## elementary step *Zn(C2H5) + *IrF6 → *Zn(C2H5)F + *IrF5 on the Ir(111) surface
rev-vdW-DF2 results
remark: this method puts whole depositions too far uphill
energy change of the surface reaction, each species adsorbed on its own: -0.92 eV

## *N2H4 → *NH2NH + *H over Ni(111)
r2SCAN+rVV10//rev-vdW-DF2 results
remark: not checked against measurements
energy change of the surface reaction, each species adsorbed on its own: -0.64 eV

## Nb2CS MAX phase (P63/mmc), r2SCAN structure
r2SCAN meta-GGA results
ballistic conductance per unit area across the (0001) plane: 0.346 ×10¹⁵ S/m²
ballistic conductance per unit area across the (10-10) plane: 0.744 ×10¹⁵ S/m²
ballistic conductance per unit area across the (11-20) plane: 0.733 ×10¹⁵ S/m²
ballistic conductance per unit area across the (10-11) plane: 0.732 ×10¹⁵ S/m²

## gas-phase reaction Zn(acac)2(NH3) → Zn(acac)2 + NH3, acac: acetylacetonato
a collision-limit estimate on ωB97M-V//PBE0-D3(BJ) results
remark: not checked against measurements; at the collision or kT/h limit
upper limit of log10 k∞ (k∞ in s⁻¹) at 400 °C: 13.1

## second transition state in the aqueous cleavage of the Si-O bond of Si(CH3)2F-OSiH3 (a cluster model of a low-k organosilicate) by HF, 3 further explicit waters, etchant at 1 mol/L, associative path; at this point: Si-O breaks and H transfer
B3LYP-D4/C-PCM results
Si–O distance to the leaving group: 1.962 Å
magnitude of the imaginary wavenumber: 305 cm^-1

## gaseous IrCl(PF3), name: chloro(trifluorophosphine)iridium
ωB97X-D3(BJ) results
interatomic distance d(Ir-Cl): 2.286 Å
interatomic distance d(Ir-P): 2.160 Å
angle subtended at Ir by Cl and P: 178 degrees

## GaN (P63mc) with Zn on 6.25% of the Ga sites (2.7×10²¹ cm⁻³), periodic array of neutral dopants, at the undoped r2SCAN lattice, no spin-orbit coupling
TASK on r2SCAN geometries results
remark: not checked against measurements
M_rms·V_cell for dopant scattering of holes (q = 0.61 Å⁻¹, states 0.17 eV from Ev): 40 eV Å³

## interstitial molecular O2 in amorphous In-Ga-Zn-O with In:Ga:Zn of 1:3:6, Fermi level at the conduction band minimum, against O2 gas
DD-PBE0 results
remark: a learned potential made the glass; not checked against measurements, and a related check on crystals missed; without dispersion
standard deviation of the energy of formation at charge 0 across sites neighbouring voids: 0.42 eV
standard deviation of the energy of formation at charge -1 across sites neighbouring voids: 0.28 eV
standard deviation of the energy of formation at charge -2 across sites neighbouring voids: 0.45 eV